{"compound": "Ni15ZnSi24", "space_group": "P3m1", "system": "(10-10) surface, no spin", "method": "r²SCAN", "γ_surf [J m-2]": 1.53}
{"compound": "RuIn32As7P24", "space_group": "P1", "system": "(01-1) surface", "method": "r2SCAN+rVV10", "γ_surf [J m-2]": 0.76}